DFT results

compound  symmetry  system  theory  work function [eV]
orthorhombic Ca2AuGa  Amm2, no. 38  (010)-oriented surface, 8.2-Å-thick slab  HISS  3.10